Simulation summary

HSEsol gives orthorhombic ordered Al<sub>2</sub>Te<sub>0.5</sub>S<sub>2.5</sub> (Imm2, no. 44) a calculated direct gap E<sub>g</sub>^dir of 3.66 eV, a density of 2.72 g/cm³ and an energy relative to competing phases of 35 meV atom⁻¹.